Computed values

crystal, symmetry, functional, result
AlSiS, R-3m, r²SCAN+rVV10, monolayer thickness excluding van der Waals radii 7.64 Å; layer strain upon isolation from the bulk 0.0 %; bulk interlayer spacing 10.85 Å; minimum interlayer atom–atom distance 3.86 Å
ZnMg3Cl8, R-3m, r²SCAN+rVV10, monolayer thickness excluding van der Waals radii 2.75 Å; layer strain upon isolation from the bulk 0.0 %; bulk interlayer spacing 5.83 Å; minimum interlayer atom–atom distance 3.72 Å
Rh3NiSe8, C2/m, r²SCAN+rVV10, monolayer thickness excluding van der Waals radii 2.87 Å; bulk interlayer spacing 5.02 Å; minimum interlayer atom–atom distance 3.17 Å
Cd2CaBr6, C2/m, r²SCAN+rVV10, monolayer thickness excluding van der Waals radii 3.21 Å; bulk interlayer spacing 6.30 Å; minimum interlayer atom–atom distance 3.82 Å
RbAl(NH2)4, P4/n, r²SCAN+rVV10, monolayer thickness excluding van der Waals radii 4.22 Å; layer strain upon isolation from the bulk -0.5 %; bulk interlayer spacing 5.16 Å; minimum interlayer atom–atom distance 2.13 Å
Bi3SBr7, P3m1, r²SCAN+rVV10, monolayer thickness excluding van der Waals radii 3.46 Å; layer strain upon isolation from the bulk 0.0 %; bulk interlayer spacing 6.34 Å; minimum interlayer atom–atom distance 3.80 Å
C4H6FKN2O6S, P-1, r²SCAN+rVV10, monolayer thickness excluding van der Waals radii 8.61 Å; bulk interlayer spacing 8.18 Å; minimum interlayer atom–atom distance 1.97 Å
CuI, P3m1, r²SCAN+rVV10, monolayer thickness excluding van der Waals radii 3.81 Å; layer strain upon isolation from the bulk 0.0 %; bulk interlayer spacing 7.20 Å; minimum interlayer atom–atom distance 4.13 Å
GeTeSe, P1, r²SCAN+rVV10, monolayer thickness excluding van der Waals radii 4.81 Å; bulk interlayer spacing 7.24 Å; minimum interlayer atom–atom distance 3.74 Å
SiH, P-3m1, r²SCAN+rVV10, monolayer thickness excluding van der Waals radii 3.71 Å; layer strain upon isolation from the bulk -0.2 %; bulk interlayer spacing 4.99 Å; minimum interlayer atom–atom distance 2.58 Å
Ag3Rb2Cl8, P4/mmm, r²SCAN+rVV10, monolayer thickness excluding van der Waals radii 10.27 Å; layer strain upon isolation from the bulk 0.2 %; bulk interlayer spacing 13.66 Å; minimum interlayer atom–atom distance 3.26 Å
Ca2IBr3, R-3m, r²SCAN+rVV10, monolayer thickness excluding van der Waals radii 3.80 Å; layer strain upon isolation from the bulk -0.2 %; bulk interlayer spacing 6.54 Å; minimum interlayer atom–atom distance 4.01 Å